Calculations on one impact of a neutral 50 eV Kr atom on fluorinated (-111) facet of m-HfO2 carrying 18.3 F per nm² (normal incidence at 0 K, aimed 0.1 Å off the highest Hf, the path missing an F 1.8 Å above the top by 0.54 Å and a top-level Hf by 0.10 Å, z measured downward from the host's highest atom, negative above it) with r2SCAN molecular dynamics (remark: one trajectory, not a mean) yield a ΔPE at 43.8 fs of 19.24 eV, a ΔPE at 55 fs of 18.23 eV, a ΔPE at 102.1 fs of 27.14 eV, a ΔPE at 125.1 fs of 27.76 eV, a ΔPE at 144.7 fs of 27.54 eV and a ΔPE at 186 fs of 25.76 eV.
With r2SCAN molecular dynamics, we obtain for the recoil ejection of SiHO2 from the surface of Si0.5Ge0.5 (100) (2×1) dimer-reconstructed surface, one H per dimer atom, with 6.5 extra O/nm² (kick along the outward normal to the group SiHO2 as a whole with ligands that it shared with its neighbours, which has 1 Si-O, 1 O-Ge and 1 O-Si bonds to the surface and whose Si lies 1.21 Å below the highest atom, 1.22 nm² cell at 0 K, one trajectory after a recoil of 16.16 eV) a ΔPE at 85.15 fs of 10.32 eV and a ΔPE at 104.65 fs of 10.51 eV.
With r2SCAN molecular dynamics, we obtain for one impact of a neutral 50 eV Ar atom on F/Si(100)-(2×1) (two F per dimer, one on each atom) (incidence at 75° to the normal, projectile path 1.24 Å from F raised 1.5 Å above the top and 0.74 Å from F raised 1.5 Å above the top, 0 K slab, depths from the highest atom of the host, negative above it) (remark: one trajectory, not a mean) a ΔPE at 98.2 fs of 5.15 eV, a ΔPE at 138.9 fs of 5.06 eV and a ΔPE at 516.9 fs of 3.76 eV.
Calculations on one impact of a neutral 25 eV Ne atom on structurally rearranged model of a-Si3N4 with F and NH species (perpendicular incidence, target point 0.1 Å from the highest Si, line 0.69 Å from F lying 0.6 Å above the top and 0.10 Å from Si lying 0.8 Å below the top, substrate at 0 K, depth zero at the host's highest atom and negative above it) with r2SCAN molecular dynamics (remark: one trajectory, not a mean; a learned potential made the glass) yield a ΔPE at 0.8 fs of 0.00 eV, a ΔPE at 5 fs of 0.17 eV, a ΔPE at 9.3 fs of 2.74 eV, a ΔPE at 13.2 fs of 9.66 eV, a ΔPE at 15.8 fs of 6.48 eV and a ΔPE at 22.7 fs of 3.54 eV.
With r2SCAN molecular dynamics, we obtain for one impact of a neutral 50 eV Ar atom on α-cristobalite SiO2(101) with 2.4 OSiMe3 and 2.4 OH per nm² (incident along the normal, on a line that passes 1.79 Å from H 0.4 Å above the top and 1.19 Å from H 0.1 Å below the top, slab at 0 K, depths below the host's highest atom, negative above it) (remark: one trajectory, not a mean) a ΔPE at 26.5 fs of 2.86 eV, a ΔPE at 30.9 fs of 3.25 eV, a ΔPE at 43.6 fs of 24.61 eV, a ΔPE at 50.5 fs of 19.53 eV, a ΔPE at 138.5 fs of 27.64 eV and a ΔPE at 260.4 fs of 20.55 eV.
Calculations on the recoil ejection of GeH from the surface of H/Ge(100)-(2×1) (two H per dimer, one on each atom) (0 K, 1.28 nm² cell, one trajectory: GeH kicked as a whole with 7.703 eV, 25° from the outward normal at random open azimuth, Ge 1.45 Å below the topmost atom, 3 Ge-Ge bonds to the surface) with r2SCAN molecular dynamics yield a ΔPE at 13.2 fs of 1.03 eV, a ΔPE at 28.33 fs of 3.10 eV, a ΔPE at 45.68 fs of 4.58 eV, a ΔPE at 69.37 fs of 4.85 eV, a ΔPE at 99.1 fs of 5.92 eV and a ΔPE at 134.16 fs of 6.03 eV.
Calculations on one impact of a neutral 25 eV Ar atom on TiN(111), with a full layer of NH in the places of the next N (incident along the surface normal, path 1.44 Å from H at 1.0 Å above the top and 1.54 Å from H at 1.0 Å above the top, substrate at 0 K, depths relative to the highest host atom, positive downward) with r2SCAN molecular dynamics (remark: one trajectory, not a mean) yield a ΔPE at 65.3 fs of 18.49 eV, a ΔPE at 107.3 fs of 14.41 eV, a ΔPE at 123.8 fs of 10.20 eV, a ΔPE at 138.8 fs of 7.77 eV, a ΔPE at 168.3 fs of 8.48 eV and a ΔPE at 208.8 fs of 9.86 eV.
With r2SCAN molecular dynamics, we obtain for one impact of a neutral 25 eV H atom on clean amorphous InGaZnO4 surface (θ_i = 0°, aimed at a spot 0.1 Å from the highest-lying In atom, trajectory line 1.69 Å from O lying at the top and 0.10 Å from In lying 1.2 Å below the top, T = 0 K, depth counted down from the host's highest atom, negative above it) (remark: the pseudopotentials make the closest collision's repulsion too high; one trajectory, not a mean; a learned potential made the glass) a ΔPE at 0.1 fs of -0.04 eV, a ΔPE at 1 fs of -0.09 eV, a ΔPE at 1.9 fs of -0.13 eV, a ΔPE at 2.9 fs of 0.55 eV, a ΔPE at 3.8 fs of 11.80 eV and a ΔPE at 4.4 fs of 24.65 eV.
With r2SCAN molecular dynamics, we obtain for the recoil ejection of O from the surface of chlorinated rutile TiO2(110), with 2.6 terminal Cl and 2.6 bridging Cl per nm² (O sitting 1.26 Å below the top atom, 2-fold coordinated to substrate Ti, one run after a 8.582 eV kick straight out along the normal, lateral cell area 1.15 nm², 0 K) a ΔPE at 5.53 fs of 2.20 eV, a ΔPE at 12.59 fs of 5.09 eV, a ΔPE at 22.21 fs of 6.57 eV, a ΔPE at 33.07 fs of 7.38 eV and a ΔPE at 50.27 fs of 7.65 eV.
Calculations on one impact of a neutral 50 eV Ar atom on bare MgO(100) (incident along the normal, on a line that passes 0.62 Å from O at the top and 1.48 Å from Mg at the top, slab at 0 K, depths below the host's highest atom, negative above it) with r2SCAN molecular dynamics (remark: one trajectory, not a mean) yield a ΔPE at 24.6 fs of 19.12 eV, a ΔPE at 33.9 fs of 22.19 eV, a ΔPE at 88.4 fs of 32.02 eV, a ΔPE at 148.2 fs of 27.15 eV, a ΔPE at 192.1 fs of 26.66 eV and a ΔPE at 264.1 fs of 25.23 eV.
With r2SCAN molecular dynamics, we obtain for one impact of a neutral 25 eV H atom on a-Al2O3 with F (reconstructed) (incidence along the surface normal, impact parameter 1.32 Å with respect to F at height 0.7 Å and 1.45 Å with respect to Al at depth 0.5 Å, surface temperature 0 K, depth counted downward from the top host atom) (remark: one trajectory, not a mean; a learned potential made the glass) a ΔPE at 61.4 fs of 1.55 eV.
With r2SCAN molecular dynamics, we obtain for the recoil ejection of Ru from the surface of pristine Ru(0001) after an uptake of 5.3 O atoms nm⁻² (Ru kicked along the outward surface normal with 11.19 eV, bonded by 9 Ru-Ru and 2 Ru-O bonds, 1.21 Å beneath the topmost atom, 0.76 nm² supercell, T = 0 K, single trajectory) a ΔPE at 111.2 fs of 8.70 eV, a ΔPE at 144.2 fs of 9.31 eV and a ΔPE at 186.2 fs of 9.82 eV.
With r2SCAN molecular dynamics, we obtain for one impact of a neutral 35 eV Ar atom on unsupported ML h-BN (normal impact, line of incidence missing the top B by 0.71 Å and the top N by 0.73 Å, substrate at 0 K, z measured downward from the highest host atom, z < 0 above) (remark: one trajectory, not a mean) a ΔPE at 64.5 fs of 18.99 eV, a ΔPE at 105 fs of 18.33 eV, a ΔPE at 141.1 fs of 14.41 eV, a ΔPE at 176 fs of 17.13 eV, a ΔPE at 208 fs of 17.59 eV and a ΔPE at 249.4 fs of 13.87 eV.
With r2SCAN molecular dynamics, we obtain for the recoil ejection of Mo from the surface of pristine Mo(100) after an uptake of 7.6 N atoms nm⁻² (Mo kicked along the outward surface normal with 7.991 eV, bonded by 9 Mo-Mo and 4 Mo-N bonds, 0.35 Å beneath the topmost atom, 0.79 nm² supercell, T = 0 K, single trajectory) a ΔPE at 155.66 fs of 6.28 eV and a ΔPE at 197.76 fs of 6.50 eV.
Calculations on the recoil ejection of AlF from the surface of pristine Al(110) after an uptake of 8.9 F atoms nm⁻² (outward-normal kick to the whole AlF group incl. shared ligands, 7 Al-Al and 1 F-Al bonds to the surface, Al 4.31 Å below the highest atom, 0.90 nm² cell, 0 K, single trajectory at 6.032 eV recoil) with r2SCAN molecular dynamics yield a ΔPE at 206.67 fs of 4.20 eV, a ΔPE at 321.09 fs of 4.46 eV, a ΔPE at 422.43 fs of 4.69 eV, a ΔPE at 474.73 fs of 4.76 eV, a ΔPE at 517.23 fs of 4.56 eV and a ΔPE at 559.73 fs of 4.41 eV.
Calculations on one impact of a neutral 25 eV Kr atom on monolayer of WSe2 (incident along the normal, on a line that passes 0.51 Å from Se at the top and 1.48 Å from W 1.7 Å below the top, slab at 0 K, depths below the host's highest atom, negative above it) with r2SCAN molecular dynamics (remark: one trajectory, not a mean) yield a ΔPE at 478.8 fs of 13.98 eV.
Calculations on the recoil ejection of N from the surface of AlN(0001) with OH on three in four of the top Al atoms and H2O on the rest (N sitting 2.87 Å below the top atom, 4-fold coordinated to substrate Al, one run after a 16.32 eV kick straight out along the normal, lateral cell area 1.00 nm², 0 K) with r2SCAN molecular dynamics yield a ΔPE at 3.66 fs of 1.74 eV, a ΔPE at 7.65 fs of 4.81 eV, a ΔPE at 11.51 fs of 8.35 eV, a ΔPE at 17.58 fs of 10.64 eV, a ΔPE at 25.24 fs of 10.84 eV and a ΔPE at 33.28 fs of 11.67 eV.
Calculations on one impact of a neutral 25 eV F atom on MoS2 in the monolayer limit (normal incidence, impact parameters 1.44 and 1.89 Å to two top-layer S atoms, slab at 0 K, depth measured from the topmost host atom, positive inward) with r2SCAN molecular dynamics (remark: one trajectory, not a mean) yield a ΔPE at 0.6 fs of -0.46 eV, a ΔPE at 4.5 fs of -0.68 eV, a ΔPE at 8.4 fs of -0.89 eV, a ΔPE at 12.3 fs of -0.08 eV, a ΔPE at 16.3 fs of 3.74 eV and a ΔPE at 20.8 fs of 6.02 eV.
With r2SCAN molecular dynamics, we obtain for the recoil ejection of Zn from the surface of fluorinated wurtzite ZnO(0001), with 5.6 bridging F per nm² (one trajectory following a 5.727 eV push of Zn directly away from the surface along its normal, 3 Zn-O and 2 Zn-F bonds holding it, 1.10 Å beneath the uppermost atom, 1.08 nm² cell at 0 K) a ΔPE at 14.23 fs of 0.82 eV, a ΔPE at 26.84 fs of 1.97 eV, a ΔPE at 44.58 fs of 3.12 eV, a ΔPE at 71.58 fs of 3.82 eV, a ΔPE at 119.58 fs of 4.01 eV and a ΔPE at 173.58 fs of 5.02 eV.